Simulation summary

According to r2SCAN, Ba5SrSe2Te4 in C2/m has a theoretical band gap of 2.1 eV. According to DD-RSH-CAM, BaCaAg₂Te₂F₂ in P4mm, #99 (under 3 GPa pressure) has a theoretical band gap of 2.8 eV. At the HSE06+D3(BJ) level, Hf₄Se₄Te₃S in P3m1, #156 shows a theoretical band gap of 0.5 eV. According to HSE06, TaMoGe₂Si₂ in Amm2, #38 has a theoretical band gap of 0.0 eV. At the r2SCAN level, CaCd₃ in Pm3̄m, #221 shows a theoretical band gap of 0.0 eV. According to HISS, Ba₃SrTa₂O₉ in P3̄m1, #164 (+2.4% (101̄0) biaxial strain) has a theoretical band gap of 5.7 eV. According to r2SCAN, Cs₂K₂Mg₄SbAs₃ in I4mm, #107 (+0.75% (001) biaxial strain) has a theoretical band gap of 1.5 eV. At the HSE06 level, Y₂ScGaN₄ in Pmmm, #47 (using the Y₂ScInN₄ cell parameters) shows a theoretical band gap of 1.4 eV. At the B1WC level, Bi₃SbS₄Br₄ in P1, #1 shows a theoretical band gap of 2.2 eV. At the AM05 level, Y₆CrIn₂N₃ in C2/m, #12 shows a theoretical band gap of 0.0 eV. At the revTPSS level, TiSnTaSe₆ in P3m1, #156 (-1% (101̄0) biaxial strain) shows a theoretical band gap of 0.0 eV. At the HSE06 level, In₃GaP₃As in Cm, #8 (+2.4% equibiaxial strain in (001), other strain components zero) shows a theoretical band gap of 0.8 eV.